{"compound": "BaHfBi2O8", "space_group": "C2/m", "method": "HSE06", "mean Bi-site bond distance (CN = 4) [angstrom]": 2.027}
{"compound": "Sr2Bi2O7", "space_group": "C2/m", "method": "HSE06", "mean Bi-site bond distance (CN = 4) [angstrom]": 1.997}
{"compound": "InAl5P2Bi4", "space_group": "Cm", "method": "r2SCAN", "mean Bi-site bond distance (CN = 4) [angstrom]": 2.738}
{"compound": "In6PBi2Sb3", "space_group": "Cm", "method": "r2SCAN", "mean Bi-site bond distance (CN = 4) [angstrom]": 2.882}
{"compound": "Be2Si2P3Bi", "space_group": "C2", "method": "r2SCAN", "mean Bi-site bond distance (CN = 4) [angstrom]": 2.521}
{"compound": "ZnSiPBi", "space_group": "Cc", "method": "PBEsol", "mean Bi-site bond distance (CN = 4) [angstrom]": 2.687}